First-principles data

Crystal	Symmetry	System	lab value	Method	Result
RbCl	R3m	-	RbCl (NaCl type, Fm-3m): band gap 8.2 eV	HSE06	calculated widest gap near the Fermi level 6.092 eV; calculated gap between filled and empty levels 6.092 eV
YAu2(0 0 1)	I4/mmm	17.9 Å film	-	r2SCAN	mean distance to the nearest neighbour 2.995 Å; distance between the film's outermost nuclei 16.46 Å; shortest distance between two atoms 2.981 Å
NiAl5	P-3m1	(11-20) surface, 8.4 Å film	-	r2SCAN	mean distance to the nearest neighbour 2.558 Å; distance between the film's outermost nuclei 6.972 Å; shortest distance between two atoms 2.310 Å
Pt9ZnSn2	P4/mmm	Sb incorporated on the Sn sublattice (Sb_Sn), 1 in 8	-	HSE06	density of states within about 0.4 eV of the Fermi level 0.407 states/eV per atom